SCAN run on yttrium lutetium oxide YLuO3 in No. 155, +2% biaxial strain in the (11-20) plane (remark: doubtful) finished: hole effective mass mh* harmonically averaged over directions = 2.905 m_0
r²SCAN run on SnBrI, sheet, on the lattice of PbBrI (remark: doubtful) finished: hole effective mass mh* harmonically averaged over directions = 1.818 m_0
SCAN run on In2Ga2AlP5 in R3m, at 1.5 GPa finished: hole effective mass mh* harmonically averaged over directions = 0.255 m_0
PBE+D3(BJ) run on Ga3AlP3As in No. 8, +3% biaxial strain in the (001) plane, other dimensions held finished: hole effective mass mh* harmonically averaged over directions = 0.173 m_0
GGA-PBE run on ordered Ge0.125Si0.875C in No. 160, +1.6% biaxial strain in the (0001) plane, other dimensions held finished: hole effective mass mh* harmonically averaged over directions = 0.629 m_0, strain energy per atom = 9.405 meV atom⁻¹, direction-averaged in-plane stress σip (positive for tension) = 8.488 GPa
GGA-PBE run on indium gallium aluminum nitride In2GaAlN4 in No. 8, +2.25% uniaxial strain along [100], other dimensions held finished: hole effective mass mh* harmonically averaged over directions = 0.245 m_0, strain energy per atom = 5.059 meV atom⁻¹, axial stress under uniaxial loading (tensile positive) = 5.455 GPa
TASK run on PbZnNCl in No. 156, -1.5% biaxial strain in the (0001) plane finished: hole effective mass mh* harmonically averaged over directions = 1.474 m_0
PW91 run on rutile TiO2, +0.75% shear strain between [100] and [001] finished: hole effective mass mh* harmonically averaged over directions = 3.256 m_0; vs observed: unstrained TiO2 (anatase, I41/amd): hole mass = 0.8 m_e (298 K)
GGA-PBE run on rubidium palladium platinum carbide Rb4PdPtC4 in No. 12, +4.5% shear strain between [010] and [100] (remark: doubtful) finished: hole effective mass mh* harmonically averaged over directions = 0.513 m_0
LDA run on Rb3CsCl3I in No. 221, -1% uniaxial strain along [110] finished: hole effective mass mh* harmonically averaged over directions = 1.053 m_0, strain energy per atom = 0.158 meV atom⁻¹, axial stress under uniaxial loading (tensile positive) = -0.138 GPa
LDA run on hexagonal BN, -3% uniaxial strain along [11-20] finished: hole effective mass mh* harmonically averaged over directions = 0.926 m_0
PBE+rVV10L run on ordered Sn0.5Ge0.5S in No. 26 finished: hole effective mass mh* harmonically averaged over directions = 0.782 m_0
GLLB-SC run on indium aluminum phosphide In2AlP3 in No. 119 finished: hole effective mass mh* harmonically averaged over directions = 0.254 m_0
GGA-PBE run on NaLiI6O16 in P-4, -0.8% biaxial strain in the (100) plane (remark: doubtful: the cells may differ in a second way, such as a distortion that only some of them made, so their differences needn't come from the stated change) finished: hole effective mass mh* harmonically averaged over directions = 3.762 m_0, strain energy per atom = -0.927 meV atom⁻¹, direction-averaged in-plane stress σip (positive for tension) = -0.239 GPa
LDA run on B1 LiCl (remark: doubtful) finished: hole effective mass mh* harmonically averaged over directions = 1.128 m_0
GGA-PBEsol run on ordered AlP0.875As0.125 in No. 8, +2% biaxial strain in the (010) plane (remark: doubtful) finished: hole effective mass mh* harmonically averaged over directions = 0.371 m_0
LDA run on potassium lanthanum oxide KLaO2 in No. 166, +2.4% biaxial strain in the (10-10) plane finished: hole effective mass mh* harmonically averaged over directions = 1.570 m_0, strain energy per atom = 8.484 meV atom⁻¹, direction-averaged in-plane stress σip (positive for tension) = 3.255 GPa
GGA-PBE run on cubic RbZnF3, +1% biaxial strain in the (111) plane (remark: doubtful) finished: hole effective mass mh* harmonically averaged over directions = 1.177 m_0
GGA-PBEsol run on Al6P4SbAs in Pm finished: hole effective mass mh* harmonically averaged over directions = 0.308 m_0
WC run on SiO2 in Ima2, -1% biaxial strain in the (001) plane (remark: doubtful) finished: hole effective mass mh* harmonically averaged over directions = 3.617 m_0
GGA-PBEsol run on MgTa2O6 in P42/mnm, +3.6% uniaxial strain along [001] finished: hole effective mass mh* harmonically averaged over directions = 1.854 m_0, strain energy per atom = 13.66 meV atom⁻¹, axial stress under uniaxial loading (tensile positive) = 10.64 GPa
GGA-PBEsol run on SrAlGeH in No. 156 finished: hole effective mass mh* harmonically averaged over directions = 0.663 m_0, Hill shear modulus = 42.03 GPa, modulus of elasticity (Hill average) = 99.46 GPa, elastic stiffness constant C11 = 144.0 GPa, elastic stiffness constant C12 = 38.59 GPa
GGA-PBEsol run on Sc2O2S in No. 194, +0.5% uniaxial strain along [1-100] finished: hole effective mass mh* harmonically averaged over directions = 0.859 m_0, strain energy per atom = 0.144 meV atom⁻¹, axial stress under uniaxial loading (tensile positive) = 0.843 GPa
mBJ run on BaSrHf2O6 in P4/mmm (remark: doubtful) finished: hole effective mass mh* harmonically averaged over directions = 1.515 m_0